- CaSc2Te4 (space group I422, no. 97): HSE (remark: doubtful: the cell is unstable against strain in DFT) c11 18.51 GPa, c12 28.50 GPa, c13 12.23 GPa, c33 84.46 GPa, c44 -5.63 GPa
- WCoCu (space group I4mm): PET-OMat-S (machine-learned potential) c11 200.9 GPa, c12 254.6 GPa, c13 193.2 GPa, c33 265.2 GPa, c44 110.6 GPa
- YAl3N4 (space group R3m, no. 160): r²SCAN (remark: doubtful: the cell is unstable against strain in DFT) c11 259.6 GPa, c12 144.7 GPa, c13 78.68 GPa, c33 413.1 GPa, c44 -233.0 GPa
- WMo2S5Te (space group P3m1): rev-vdW-DF2 (remark: doubtful: the smearing may have much effect on the result) c11 211.5 GPa, c12 48.43 GPa
- HfGeO4 (space group I-4m2), on the lattice of TiGeO4: SevenNet-l3i5+D3(BJ) (machine-learned potential) c11 439.6 GPa, c12 201.1 GPa, c13 228.8 GPa, c33 290.0 GPa, c44 -44.93 GPa
- CrMoN2 (space group P4/mmm, no. 123): MACE-MPA-0 (machine-learned potential) c11 242.8 GPa, c12 264.0 GPa, c13 72.26 GPa, c33 439.9 GPa, c44 -9.89 GPa
- Ba2TlSbO6 (space group R-3, no. 148): AM05 (remark: doubtful: the cell is unstable against strain in DFT) c11 153.1 GPa, c12 130.2 GPa, c13 78.98 GPa, c33 195.0 GPa, c44 22.63 GPa
- ScN (space group P42/mnm), on the lattice of GaN: MACE-MPA-0 (machine-learned potential) c11 211.4 GPa, c12 414.1 GPa, c13 354.7 GPa, c33 415.4 GPa, c44 1.07 GPa